formula; space group; case; functional; remark; result
3C-silicon carbide; F-43m, no. 216; N–vacancy pair moving on the Si sublattice, path: the lowest for long-range travel, charge -1; PBEsol; not checked against measurements; diffusion barrier 5.55 eV
amorphous In-Ga-Zn oxide (In:Ga:Zn = 1:3:2); -; "H atom (neighbours Ga at 1.58 Å (which has 3 O); nearest O at 2.54 and 2.62 Å) at interstitial H (charge -1; as H on metal; nearest metals Ga at 1.6 Å, Ga at 2.5 Å, Zn at 2.8 Å, Zn at 2.9 Å and Zn at 3.4 Å)"; HSE06 on r2SCAN geometries; "such values missed their lab check, which had only other elements; a learned potential made the glass; usually not the lowest form at this charge; includes a lasting rearrangement of the glass"; "C_Q(²H) 0.069 MHz; quadrupole asymmetry parameter η 0.08"
tetragonal BaTiO3; P4mm; Rh on Ti's site; HSE06; "the perfect host is probably unstable at 0 K; less sure for a partly filled d or f shell; the host's gap is unsure"; "trap depth E_c − E_t (2+/+) 2.91 eV; trap level E_t − E_v (-/2-) 2.70 eV; trap depth E_c − E_t (-/2-) 0.66 eV"
Hf(OMe)4 adsorbed on Si(100)-(2×1), with one Cl on each dimer atom; -; associative (non-dissociative) adsorption at 0.85 nm⁻²; ωB97M-V//r2SCAN+rVV10; "not checked against measurements; counts from the monomer, though the vapour can be largely dimers; at best metastable, as a reacted form is lower in r2SCAN+rVV10"; adsorption energy (negative if bound) -0.50 eV
breaking of the Ge-O bond in a cluster model of GeO2, Ge(OH)3-OGe(OH)3, on reaction with HF in the aqueous phase; -; 3 additional explicit water molecules, 1 M etchant, associative mechanism; r2SCAN-D4/SMD//B3LYP-D4; this method missed its lab check; "ΔG‡(25 °C, largest rise from reactants or any earlier minimum) 22.2 kJ mol⁻¹; log10 of the pseudo-first-order Eyring rate constant per bond in s⁻¹ at 25 °C and 1 mol/L etchant 8.9"
freestanding MgO thin film with (100) surfaces and 8 cation layers derived from the Fm-3m rocksalt structure; -; (2×2) surface cell of 35 Å², 4 HF adsorbed per side; r2SCAN+rVV10; "not checked against measurements; it may have no barrier to the lower form; sensitive to the arrangement of H; only metastable"; "average net cation charge from Bader analysis in cation layer 1, counted from the termination with the higher vacuum level 1.69 e; average net cation charge from Bader analysis in cation layer 2, counted from the termination with the higher vacuum level 1.67 e; average net cation charge from Bader analysis in cation layer 3, counted from the termination with the higher vacuum level 1.67 e; average net cation charge from Bader analysis in cation layer 4, counted from the termination with the higher vacuum level 1.67 e; average net cation charge from Bader analysis in cation layer 5, counted from the termination with the higher vacuum level 1.67 e; average net cation charge from Bader analysis in cation layer 6, counted from the termination with the higher vacuum level 1.67 e"
dried a-SiO2 with strained, exposed Si sites and 1.4 free OH/nm²; -; "MoCl5 adsorbed on a full inhibitor layer of butanethiol (bound by BuSH → C4H9S* + H*; 0.7 per nm²), surface cell area 1.45 nm²"; transition-state theory on HSE06-D3(BJ)//r2SCAN+rVV10; "not checked against measurements; one patch of a glass that a learned potential made; the slab has a lower form; with estimated vibrations"; "Arrhenius E_des for intact molecular desorption at 400 °C 0.97 eV; log10 of the rate coefficient for molecular desorption in s⁻¹ at 250 °C 9.1; log10 of the rate coefficient for molecular desorption in s⁻¹ at 400 °C 11.2; log10 of the rate coefficient for molecular desorption in s⁻¹ at 550 °C 12.5"
amorphous HfO2 with 6.7 OH/nm²; -; "reaction O-H* + HfI4 → O-HfI3* + HI at a full inhibitor layer of bis(dimethylamino)dimethylsilane (bound by SiMe2(NMe2)2 + H* → SiC4H12N* + C2H7N; 1.7 per nm²), less one molecule per cell,, surface cell area 1.19 nm²"; rev-vdW-DF2//r2SCAN+rVV10; "not checked against measurements; one patch of a glass that a learned potential made; other bonds change too"; "reaction energy from the separated reactants to the adsorbed products -1.80 eV; ΔE_rxn (separated reactants → separated products) -1.29 eV"
the gas-phase reaction Ru(EtCp)Et(CO)2 + H2 → Ru(EtCp)H(CO)2 + C2H6; -; -; r2SCAN-D4//PBE0-D3(BJ); not checked against measurements; reaction enthalpy at 298 K -78.4 kJ mol⁻¹
Mo2N; I41/amd; free-standing 0.46 nm diameter [100] nanowire, 6 atoms per repeat, as Mo4N2, 300 K, current along the wire; RPBE on rescaled r2SCAN geometries; "not checked against measurements; run without spin, though it may be magnetic"; "ballistic conductance at -0.2 eV relative to the Fermi level 2.96 G₀; ballistic conductance at -0.1 eV relative to the Fermi level 2.76 G₀; ballistic conductance at +0.1 eV relative to the Fermi level 1.99 G₀; ballistic conductance at +0.2 eV relative to the Fermi level 2.01 G₀"
gaseous Co(NMe2); -; name: (dimethylamido)cobalt; PBE0-D3(BJ)//ωB97X-D3(BJ); "a ground state's spin is unsure; an electronic state is unsure"; quintet–triplet electronic energy gap (E_Q − E_T) 0.09 eV
organosilicate glass (SiCOH) with one methyl group to each Si (modelled as Si22C22O33H66); -; one triplet O2 molecule, at one cell's bottleneck, centred 1.19 Å from the nearest atom of the undisturbed glass, closest contact O to H 2.53 Å, at the transition state; r2SCAN+rVV10; "the glass is a bond-switching model; the search can miss sites where the gas takes an electron or reacts; what the saddle joins is unconfirmed; one of the path's saddles is unconfirmed, so the barrier may be too low; the top is approximate, as no saddle converged"; "q_Bader(molecule) -0.02 e; fraction of the gas-phase spin moment remaining localized on the molecule 0.99; intramolecular bond distance 1.225 Å; maximum displacement magnitude among the glass matrix atoms 2.28 Å; glass-network distortion energy ΔE_dist 0.29 eV"
strontium-doped HfO2, antipolar orthorhombic phase (Pbca), 3.12% of cation sites doped, 1.56% of oxygen sites vacant as compensation; -; Hf31SrO63 SQS supercell, one configuration, matched to the polar phase's (111) plane at -3% biaxial strain, own lowest-energy orientation; HSE06 on r2SCAN+rVV10 geometries; not checked against measurements; theoretical energy band gap (counting any defect levels) 5.74 eV
bare W(100); -; one impact of a neutral 8 eV He atom, incident along the normal, on a line that passes 1.18 Å from W at the top and 1.37 Å from W 1.5 Å below the top, slab at 0 K, at the moment of the greatest force on the projectile; r2SCAN; "not checked against measurements; one trajectory, not a mean"; PE vs. resting slab + distant projectile 6.56 eV
a-GaZnO (Ga:Zn = 1:1); -; "O atom (bonded to 2 Ga and 1 Zn; 3.11 Å from the defect) at interstitial H (charge +1; as a hydroxyl; nearest metals Ga at 2.3 Å, Zn at 2.3 Å, Ga at 2.4 Å, Ga at 2.6 Å and Zn at 2.8 Å)"; r2SCAN; "not checked against measurements; a learned potential made the glass; without the cell's charged background, about 0.2 eV higher per unit of positive charge; with the core hole its sign may differ"; "O 1s BE shift (initial state only) vs. mean O BE of the defect-free film 0.08 eV; initial-state O 1s core-level binding energy shift relative to the same atom in the defect-free structure 0.12 eV"
the reaction Ti(NH)Br* → Ti(NH)* + Br* on N/Ti-terminated TiN(100); -; -; optB88-vdW//rev-vdW-DF2; this method puts whole depositions too far uphill; reaction energy relative to isolated adsorbed species, without coadsorbate interactions 1.38 eV